First-principles data

| Crystal | Space group | System | Theory | 4ph scattering rate Γ_4ph normalised by the total rate for heat-carrying modes at 300 K (BTE with r2SCAN force constants) [%] | Λ at κ_cum/κL = 0.5 (r2SCAN phonon BTE, 300 K) [nm] |
|---|---|---|---|---|---|
| Zn7Ga24O4N26 | Imm2 | temperature: 300 | r²SCAN | 4.7 | 243.8 |
| V2Ga2PtTe7 | R3m | temperature: 300 | r2SCAN+D4 | 8.8 | 60.9 |
| ReDy6O12 | P21/c | temperature: 300 | r²SCAN | 22.3 | 10.0 |
| Cu4TlCs3Ge4Se12 | P4cc | temperature: 300 | r²SCAN | 24.6 | 1.7 |